Simulation summary

reaction RuCl₄* + Zn* → RuCl₃* + ZnCl* on the Ru(0001) surface; optB88-vdW//rev-vdW-DF2 (remark: the same calculation in rev-vdW-DF2 missed its lab check; the saddle is only one stage's, and another may be higher; a lower path, on which other bonds change too, may exist; DFT didn't follow the whole path); E_a relative to separately adsorbed reactants 0.77 eV